DFT results

| Formula | Symmetry | System | Theory | Result |
|---|---|---|---|---|
| orthorhombic Hf2Mo2SiO12 | Pbcn | (100) surface plane | DFT-r2SCAN | IP 7.86 eV |
| SbS2 | P-1 | - | r²SCAN+rVV10 | crystallographic density D_x 4.27 g/cm³; atomization energy per atom 3.23 eV per atom |
| V2W2IrPt3 | I-4m2 | (112) surface | DFT-r2SCAN | workfunction 4.69 eV |
| triclinic PbCu15Zn8GaSn7S32 | P1 | - | r²SCANh | mean atomic volume 20.1 A^3/atom |